Simulation summary

[HSE06] 4H-SiC in P63mc, Cl on C's site next to interstitial F, 4H polytype, charge -1, spin 1/2, on the hexagonal site of C, about C1 symmetry, nucleus: C with 4 Si at 1.87 to 1.89 Å, 4.39 Å from the atom with the most spin: isotropic ¹³C hyperfine coupling a = 20.2 MHz, axial ¹³C hyperfine coupling b (A∥ = a + 2b) = 1.58 MHz, net spin on the atom (in its Voronoi cell) = 0.016 electrons, net s spin on the atom (in its PAW sphere) = 0.003 electrons, net p spin on the atom (in its PAW sphere) = 0.008 electrons
[PBEsol on HSE06 geometries] diamond (C), substitutional Zn, charge -1, spin 1/2, about C3v symmetry, nucleus: C with 4 C at 1.53 to 1.55 Å, 2.35 Å from the atom with the most spin, mean of 3 alike (remark: a mean over unlike nuclei or directions): isotropic ¹³C hyperfine coupling a = 24.3 MHz, axial ¹³C hyperfine coupling b (A∥ = a + 2b) = 4.35 MHz, net spin on the atom (in its Voronoi cell) = 0.033 electrons